DFT results

crystal & symmetry & system & functional & lowest zone-center optical phonon frequency (negative if imaginary) [cm-1] \\
\hline
SSn & - & 2D sheet, both in-plane lattice constants changed by +3% & PBE & 48.47 \\
Li2SrTa2Te7 & I4/mmm & - & MACE-MPA-0 (machine-learned potential) & -49.64 \\